Computed values

r²SCAN run on tetragonal CoCrO4 (I41md, No. 109) finished: largest local moment = 1.62 μ_B, net magnetization = 0.22 T, Fermi-level spin polarization magnitude = 100 %, energetic preference for ferromagnetism over the lowest-lying alternative ordering = 81.6 meV per magnetic atom